Computed values

formula  symmetry  theory  remark  result
monoclinic holmium pentaphosphide (HoP₅)  P2₁/m, #11  HSE  -  thermoelectric power of the undoped crystal along its lowest-resistivity direction at 300 K -353 μV K⁻¹; thermoelectric power of the undoped crystal along its lowest-resistivity direction at 600 K -240 μV K⁻¹; thermoelectric power of the undoped crystal along its lowest-resistivity direction at 900 K -206 μV K⁻¹; S (undoped, second-best conducting axis, 300 K) -596 μV K⁻¹; S (undoped, second-best conducting axis, 600 K) -396 μV K⁻¹; S (undoped, second-best conducting axis, 900 K) -326 μV K⁻¹
monoclinic Cu₂HgGeTeSe₃  Cm, #8  r2SCAN+SOC  The undoped crystal's own electrons and holes change the coefficient by 10 μV/K or more up to 10¹⁹ per cm³ at 300 K, up to 10²⁰ at 600 K and up to 10²⁰ at 900 K, and the second set's often at heavier doping and lower temperature too. Those values, of which some even have their sign reversed, hang on the overlap, and on giving electrons and holes the same relaxation time. r2SCAN can close a real gap. HSE06 gives these bands a gap of 0.38 eV  undoped Seebeck coefficient along the third-best conducting direction at 300 K -19 μV K⁻¹; undoped Seebeck coefficient along the third-best conducting direction at 600 K -26 μV K⁻¹; undoped Seebeck coefficient along the third-best conducting direction at 900 K -30 μV K⁻¹
orthorhombic HgZnSe₂  Pna2₁, #33  HSE06+SOC  -  intrinsic thermopower at 600 K -659 μV K⁻¹; intrinsic thermopower at 900 K -437 μV K⁻¹
Bi2Te3  C2/m  r2SCAN+SOC  The undoped crystal's own electrons and holes change the coefficient by 10 μV/K or more up to 10¹⁹ per cm³ at 300 K, up to 10²⁰ at 600 K and up to 10²⁰ at 900 K, and the second set's often at heavier doping and lower temperature too. Those values, of which some even have their sign reversed, hang on the gap, and on giving electrons and holes the same relaxation time. r2SCAN usually makes a gap too narrow. HSE06 gives these bands a gap of 0.13 eV  intrinsic thermopower at 300 K -53 μV K⁻¹; intrinsic thermopower at 600 K -36 μV K⁻¹; intrinsic thermopower at 900 K -22 μV K⁻¹
orthorhombic Cd₃Zn₂TeSe₄  Imm2, #44  r2SCAN+SOC  The undoped crystal's own electrons and holes change the coefficient by 10 μV/K or more up to 10¹⁸ per cm³ at 900 K, and the second set's often at heavier doping and lower temperature too. Those values hang on the gap, and on giving electrons and holes the same relaxation time. r2SCAN usually makes a gap too narrow. HSE06 gives these bands a gap of 1.21 eV  Sa (undoped, 600 K) -97 μV K⁻¹; Sa (undoped, 900 K) -47 μV K⁻¹; Sb (undoped, 600 K) -735 μV K⁻¹; Sb (undoped, 900 K) -516 μV K⁻¹; intrinsic c-axis thermopower at 600 K -620 μV K⁻¹; intrinsic c-axis thermopower at 900 K -437 μV K⁻¹
orthorhombic HgP₂  Pna2₁, #33  HSE06+SOC  -  intrinsic thermopower at 900 K 23 μV K⁻¹
monoclinic La₂AuAs₂O  C2/m, #12  r2SCAN+SOC  The undoped crystal's own electrons and holes change the coefficient by 10 μV/K or more up to 10¹⁹ per cm³ at 300 K, up to 10²⁰ at 600 K and up to 10²⁰ at 900 K, and the second set's often at heavier doping and lower temperature too. Those values, of which some even have their sign reversed, hang on the gap, and on giving electrons and holes the same relaxation time. r2SCAN usually makes a gap too narrow. HSE06 gives these bands a gap of 0.27 eV  intrinsic thermopower at 300 K -70 μV K⁻¹; intrinsic thermopower at 600 K -25 μV K⁻¹; intrinsic thermopower at 900 K -1 μV K⁻¹
monoclinic Ag₂HgSiTe₃Se  Cm, #8  HSE06+SOC  -  intrinsic thermopower at 600 K -305 μV K⁻¹; intrinsic thermopower at 900 K -254 μV K⁻¹